Simulation summary

Task: estimate the a collision-limit estimate on ωB97M-V//PBE0-D3(BJ) result for the gas-phase reaction Hf(iPr)(NMe2)3 → Hf(NMe2)3 + iPr (remark: not checked against measurements).
Answer: log10 of the upper limit to the high-pressure-limit rate constant (s⁻¹) at 200 °C -13.0, log10 of the upper limit to the high-pressure-limit rate constant (s⁻¹) at 300 °C -7.3 and log10 of the upper limit to the high-pressure-limit rate constant (s⁻¹) at 400 °C -3.3

Q: What does a collision-limit estimate on CCSD(T)//PBE0-D3(BJ) give for the gas-phase reaction Ge(OiPr)2 → Ge(OiPr) + OiPr (remark: not checked against measurements)?
A: The log10 of the upper limit to the high-pressure-limit rate constant (s⁻¹) at 200 °C is -24.3, the log10 of the upper limit to the high-pressure-limit rate constant (s⁻¹) at 300 °C is -16.6 and the log10 of the upper limit to the high-pressure-limit rate constant (s⁻¹) at 400 °C is -11.1.

Task: estimate the a collision-limit estimate on PBE0-D3(BJ) result for the gas-phase reaction ZrCl4(PMe3) → ZrCl4 + PMe3 (remark: not checked against measurements).
Answer: log10 of the upper limit to the high-pressure-limit rate constant (s⁻¹) at 200 °C 6.5, log10 of the upper limit to the high-pressure-limit rate constant (s⁻¹) at 300 °C 8.6 and log10 of the upper limit to the high-pressure-limit rate constant (s⁻¹) at 400 °C 10.0

Q: What does a collision-limit estimate on ωB97M-V//PBE0-D3(BJ) give for the gas-phase reaction MgCp2(NH2Me) → MgCp2 + MeNH2 (remark: not checked against measurements)?
A: The log10 of the upper limit to the high-pressure-limit rate constant (s⁻¹) at 200 °C is 12.2.